Computed values

* amorphous In-Ga-Zn oxide (In:Ga:Zn = 1:1:2), O atom (bonded to 1 In and 2 Ga; 3.90 Å from the defect) at interstitial H (charge +1; as a hydroxyl; nearest metals Ga at 2.4 Å, Zn at 2.5 Å, Ga at 2.7 Å, Zn at 2.8 Å and In at 2.9 Å): r2SCAN meta-GGA (remark: not checked against measurements; a learned potential made the glass; without the cell's charged background, about 0.2 eV higher per unit of positive charge; with the core hole its sign may differ) initial-state O 1s binding energy relative to the average for oxygen in the defect-free film 0.47 eV, O 1s binding energy shift without final-state effects, relative to the same atom in the absence of the defect 0.22 eV
* In-Ga-O in the amorphous phase (In:Ga at. ratio 1:1), O atom (bonded to 2 In and 2 Ga; to 2 In and 1 Ga without the defect; 3.85 Å from the defect) at interstitial H (charge -1; as H on metal; nearest metals Ga at 1.8 Å, In at 1.9 Å, In at 3.0 Å, In at 3.6 Å and In at 3.7 Å): r2SCAN meta-GGA (remark: not checked against measurements; a learned potential made the glass; usually not the lowest form at this charge; includes a lasting rearrangement of the glass; without the cell's charged background, about 0.2 eV higher per unit of positive charge; with the core hole its sign may differ) initial-state O 1s binding energy relative to the average for oxygen in the defect-free film 0.65 eV, O 1s binding energy shift without final-state effects, relative to the same atom in the absence of the defect 0.36 eV
* In-Zn-O in the amorphous phase (In:Zn at. ratio 5:1), O atom (bonded to 3 In; to 4 In without the defect; 3.89 Å from the defect) at interstitial H (charge +1; as a hydroxyl; nearest metals Zn at 2.4 Å, In at 2.6 Å, In at 2.7 Å, In at 2.8 Å and Zn at 2.8 Å): r2SCAN meta-GGA (remark: not checked against measurements; a learned potential made the glass; without the cell's charged background, about 0.2 eV higher per unit of positive charge; with the core hole its sign may differ) initial-state O 1s binding energy relative to the average for oxygen in the defect-free film -0.33 eV, O 1s binding energy shift without final-state effects, relative to the same atom in the absence of the defect -0.07 eV
* amorphous In-Ga-Zn oxide (In:Ga:Zn = 4:2:3), O atom (bonded to 2 In and 1 Ga; 3.60 Å from the defect) at an O vacancy with one H 3.7 Å away (charge -1; as H on metal; the missing O was bonded to 1 In, 1 Ga and 2 Zn; the metals nearest to the vacant site are Zn at 1.6 Å, In at 2.0 Å, In at 2.2 Å, Zn at 2.3 Å and Ga at 3.0 Å): r2SCAN meta-GGA (remark: not checked against measurements; a learned potential made the glass; it may ionize in a larger cell; metals trap two of the electrons, and in HSE06 such forms are almost never as stable as charge +1; without the cell's charged background, about 0.2 eV higher per unit of positive charge; with the core hole its sign may differ) initial-state O 1s binding energy relative to the average for oxygen in the defect-free film 0.36 eV, O 1s binding energy shift without final-state effects, relative to the same atom in the absence of the defect -0.04 eV